r²SCAN+D3(BJ) predicts that cubic C6N4 (P-43m, no. 215) has a transverse speed of sound in a polycrystal of 10.40 km/s and an elastic Debye temperature of 1823 K.
r²SCAN predicts that trigonal Ni2CoAl3 (P3m1, no. 156) has a transverse speed of sound in a polycrystal of 3.466 km/s and an elastic Debye temperature of 495.0 K.
r²SCAN predicts that orthorhombic In4AlP4Sb (Imm2, no. 44) has a transverse speed of sound in a polycrystal of 2.675 km/s and an elastic Debye temperature of 298.9 K.
PET-OMat-S (machine-learned potential) predicts that trigonal RbCaSbBr6 (P-31c, no. 163) has a transverse speed of sound in a polycrystal of 1.124 km/s and an elastic Debye temperature of 108.6 K.
SG4 gives orthorhombic TiRhPtCu (Pmmm, no. 47) a transverse speed of sound in a polycrystal of 2.949 km/s and an elastic Debye temperature of 410.8 K.
MACE-MPA-0 (machine-learned potential) gives rhombohedral CaMgO4 (R-3, no. 148) (P-1 ordered phase, 50% dissimilar pairs) a transverse speed of sound in a polycrystal of 3.808 km/s and an elastic Debye temperature of 560.0 K.
PBEsol gives tetragonal CoPd4Ni2Cu (P4mm, no. 99) a transverse speed of sound in a polycrystal of 2.736 km/s and an elastic Debye temperature of 390.7 K.
PBEsol predicts that triclinic Lu3In3Se2S4 (P1, no. 1) has a transverse speed of sound in a polycrystal of 1.719 km/s and an elastic Debye temperature of 195.5 K.
PBEsol predicts that tetragonal MgCo2Pb (P4/mmm, no. 123) (same cell size and shape as MgCo2Sn) has a transverse speed of sound in a polycrystal of 2.661 km/s and an elastic Debye temperature of 369.8 K.
r²SCAN gives trigonal VTi2Si2C5 (P3m1, no. 156) a transverse speed of sound in a polycrystal of 4.409 km/s and an elastic Debye temperature of 649.0 K.
PBEsol predicts that trigonal SrNi2O6 (P-31m, no. 162) (same cell size and shape as SrPt2O6) has a transverse speed of sound in a polycrystal of 2.794 km/s and an elastic Debye temperature of 382.3 K.
MACE-MPA-0 (machine-learned potential) predicts that trigonal Hf6NO (P-3, no. 147) has a transverse speed of sound in a polycrystal of 2.242 km/s and an elastic Debye temperature of 289.4 K.